DFT results

| formula | symmetry | system | experiment | theory | remark | result |
|---|---|---|---|---|---|---|
| tetragonal BaZnTiSe4 | P4/nbm | - | - | PBEsol | - | atomic volume 28.3 Å3/atom |
| tetragonal SrCaTi2N4 | P4mm | - | - | vdW-DF2 | - | hole conductivity effective mass (directional harmonic mean) 0.473 m0; VRH shear modulus G 36.93 GPa; Young's modulus (Voigt–Reuss–Hill average) 100.5 GPa; C11 161.5 GPa; C12 150.5 GPa |
| orthorhombic La2Br4ICl | Amm2 | - | - | PBEsol | - | vt (polycrystal) 1.352 km s⁻¹; Debye temperature from elastic constants 140.2 K |
| trigonal CaScCu2Sn2 | P-3m1 | - | - | HSE06 | - | C33 67.39 GPa; C44 30.69 GPa; VRH Poisson's ratio 0.244; longitudinal wave speed cL in a polycrystal 4.380 km s⁻¹; vt (polycrystal) 2.548 km s⁻¹; Debye temperature from elastic constants 302.9 K |
| Sc3SeTe2 | Immm | - | - | MACE-MPA-0 (machine-learned potential) | - | lowest zone-center optical phonon frequency (negative if imaginary) 34.38 cm-1 |
| LaZrCo2Si2 | P-3m1 | -1% biaxial strain in the (0001) plane | - | r2SCAN | - | N(E) within ~0.2 eV of EF 0.736 states/eV per atom; strain energy 2.676 meV atom⁻¹; mean biaxial stress (tension positive) -2.222 GPa |
| cubic Fr2TlInI6 | Fm-3m | - | - | PBEsol | - | hole conductivity effective mass (directional harmonic mean) 0.438 m0; VRH shear modulus G 5.29 GPa; Young's modulus (Voigt–Reuss–Hill average) 14.24 GPa; C11 32.35 GPa; C12 7.01 GPa |
| rhombohedral Sb2Se3 | R-3c | - | Sb2Se3 (Pnma): formation enthalpy = -30.5 kcal/mol (298 K, high-temperature calorimetry) | LDA | doubtful: it includes the strain energy of another functional's geometry | enthalpy of formation -0.12 eV/atom |
| monoclinic Ba2Zn3CdO6 | C2 | - | - | HSE06 | - | lattice parameter a 5.637 Å; b lattice parameter 10.81 Å; unit-cell edge length c 5.656 Å; crystal density 6.699 g/cc; mean nearest-neighbour distance 2.146 Å; conventional unit cell angle β 102.4 degrees |
| rhombohedral Cd4SnTe5 | R3m | - | - | AM05 | doubtful | hole conductivity effective mass (directional harmonic mean) 0.746 m0 |
| trigonal CsScGeBr6 | P312 | pressure: 4 GPa | - | r2SCAN | without LO-TO splitting | highest Γ-point phonon frequency 274 cm-1 |
| tetragonal Ti2TaNbRu4 | P4/mmm | - | - | MACE-MPA-0 (machine-learned potential) | - | compression modulus 210 GPa |